First-principles data

vdW-DF-C09 run on trigonal TaNbN [P31m], As substituting for N (As(N)) (site 1 of 2), 1 out of 9 finished: electronic density of states near the Fermi level (within about 0.4 eV) = 0.443 states/eV per atom
LDA run on RhCuAg2 [Cmmm] finished: electronic density of states near the Fermi level (within about 0.4 eV) = 0.658 states/eV per atom
SCAN run on AlB2-type yttrium diboride finished: electronic density of states near the Fermi level (within about 0.4 eV) = 0.289 states/eV per atom
MS2 run on tetragonal CuRh [P4/mmm] (remark: doubtful) finished: electronic density of states near the Fermi level (within about 0.4 eV) = 1.439 states/eV per atom
PBE+D3(BJ) run on monoclinic NbMoSe₄ [Cm], neutral Se antisite on the Mo site (Se(Mo)), 36 atoms per supercell (remark: doubtful) finished: electronic density of states near the Fermi level (within about 0.4 eV) = 0.413 states/eV per atom
LDA run on hexagonal Sr₂Y₂CP₂ [P-6m2], neutral C vacancy defect (Vac(C)), 28 atoms per supercell finished: electronic density of states near the Fermi level (within about 0.4 eV) = 0.400 states/eV per atom
LDA run on monoclinic SnSi₂CGe₂ [Cm] finished: electronic density of states near the Fermi level (within about 0.4 eV) = 0.156 states/eV per atom
r²SCAN run on tetragonal CsSeO₄ [I4₁/amd] finished: electronic density of states near the Fermi level (within about 0.4 eV) = 0.807 states/eV per atom